{"formula": "α-cristobalite SiO2(101) surface with 4.9 single silanol groups per nm²", "case": "band of the skeletal bend at CH bonded to two C and Hf (the lower in wavenumber of 2 such; 2 modes per cell) at the reacting site after the step O-H* + Hf(MeCp)2Me(OMe) → O-Hf(MeCp)2(OMe)* + CH4, 1.6 nm² cell", "xc": "PBEsol", "remark": "not checked against measurements; the product may have lower forms; rough, from few k-points", "integrated IR absorption intensity per cell, summed over both in-plane polarisations [km/mol]": 4.5}